r²SCAN gives LiFeSn2O6 (space group R3, #146) a mass density of 5.945 g cm⁻³, a ⟨dNN⟩ of 1.983 Å, an a-axis length of 5.218 Å, a lattice parameter c of 14.08 Å and an average distance d_avg from Sn to the 6 nearest atoms of 2.076 Å.
LDA gives the (110) Ca2AuN surface (space group Cmcm, #63) (10.3 Å slab) an E_vac − E_VBM of 2.8 eV.
r²SCAN predicts that Mg2AgAuIn2Te6 (space group P1) (remark: doubtful) has a directionally averaged hole effective mass (harmonic mean) of 0.216 mₑ.
PBEsol predicts that Mg4Au3Ga (space group P4/mmm, #123) has a C33 of 95.15 GPa, a C44 of 51.16 GPa, a polycrystalline Poisson's ratio ν (Hill average) of 0.329, a polycrystalline P-wave velocity of 3.658 km/s, a polycrystalline transverse sound velocity of 1.845 km/s and a Debye temperature (elastic) of 236.8 K.
PET-MAD-S 1.6 (machine-learned potential) predicts that the (10-10) HfRhAs surface (space group P-62m, #189) (5.7 Å slab) has an E_surf of 2.1 J m-2.
When SrZrO3 (Pnma) is measured, the density is 5.52 g/cm³ (theoretical (X-ray) density, alternative report). PBEsol predicts that SrZrO3 (strontium zirconate) (space group Pmc21, #26) has an a-axis length of 4.173 Å, a unit-cell edge length b of 5.748 Å, a lattice parameter c of 5.748 Å, a mass density of 5.465 g cm⁻³, a ⟨dNN⟩ of 2.189 Å and an average distance d_avg from Zr to the 6 nearest atoms of 2.086 Å.
HSE06 predicts that a substitutional B impurity at the Si site (site 1 of 3) in ordered Sn0.4Si0.6 (space group I-4m2, #119) (x_B = 8.33%) has a calculated max. energy gap near EF of 0.289 eV and a calculated HOMO-LUMO energy gap ΔEHL of 0.000 eV.
r²SCAN predicts that RbCrVCl6 (space group P312) (remark: doubtful) has a me* of 5.09 mₑ.
r²SCAN gives the (10-11) Mn3Ge surface (space group P63/mmc, #194) (9.0 Å slab) a magnetization M of 2.8 μB/atom.
rev-vdW-DF2 predicts that Y3IrPd2Al3 (space group P31m, #157) has a mean density of states in a window of roughly ±0.4 eV centred on EF of 0.691 states/eV per atom.
HISS gives the (100) surface of Ga3Al2P5 (space group C2) (8.6 Å film) an E_vac − E_VBM of 5.4 eV.
r2SCAN+SOC predicts that the (101) Ta3Mo surface (space group P4/nmm, #129) (9.4 Å slab) has an electron work function of 3.7 eV.
PET-MAD-S 1.6 (machine-learned potential) predicts that Ba3Zn4Ge2 (space group C2/m, #12) has a lowest Γ-point phonon frequency excluding acoustic modes (imaginary reported as negative) of 48.12 cm^-1.
r²SCAN gives the (10-10) Mg3Ir2PtIn3 surface (space group P-62m, #189) (6.6 Å slab) a calculated band gap Eg of 0.0 eV.
HSE06 gives a neutral Au vacancy defect in BaAu3Bi3 (space group P63/m, #176) (28-atom host supercell) a mean density of states in a window of roughly ±0.4 eV centred on EF of 0.328 states/eV per atom.
OFR2 predicts that a substitutional Ga impurity at the Ge site in WMoGeSi3 (space group Cmcm, #63) (x_Ga = 16.7%) has a mean density of states in a window of roughly ±0.4 eV centred on EF of 0.195 states/eV per atom.
LDA gives a substitutional Sb impurity at the B site in Mg3BN3 (magnesium boron nitride) (space group P4/mmm, #123) (1 in every 8 substituted) (remark: doubtful: it includes the strain energy of another functional's geometry) a substitutional energy of 5.8 eV.
r²SCAN gives a (110)-cut slab of Sc2HfCu (~9 Å thick, indexed on the ordered crystal's axes, outermost Cu replaced by Au) a mean density of states in a window of roughly ±0.2 eV centred on EF of 1.058 states/eV per atom.
r²SCAN predicts that Sc substituting for Pd in L12 FePd3 (space group Pm-3m) (1 in 24) (remark: doubtful: it includes the strain energy of another functional's geometry) has a substitutional energy of -1.6 eV.
DD-RSH-CAM gives Ba2ZrMnO6 (space group Fm-3m, #225) (remark: not the ground state) a magnetization M of 0.3 μB/atom.
HSE06 gives a (100)-cut slab of SrIr2Si2 (~8 Å thick, indexed on the ordered crystal's axes, outermost Ir replaced by Co) a calculated band gap Eg of 0.0 eV.
PBEsol gives a neutral F vacancy in CsNaPbF6 (space group P312) (27-atom cell) (remark: doubtful) a calculated max. energy gap near EF of 2.811 eV.
PET-MAD-S 1.6 (machine-learned potential) predicts that neutral Te on the Zn site (site 7 of 7) in Zn7S2Te5 (space group R3m, #160) (42-atom cell, chemical potentials of the pure elements) has a formation energy of 2.5 eV.
PBEsol gives a substitutional P impurity at the Se site (3-fold site) in RbTlCdSe2 (space group C2/m, #12) (1 in every 12 substituted) a substitutional energy of 2.1 eV.